Computed values

Calculations on Mg2InB3 in C2/m with r2SCAN meta-GGA yield a magnetization M of 0.00 μB/atom.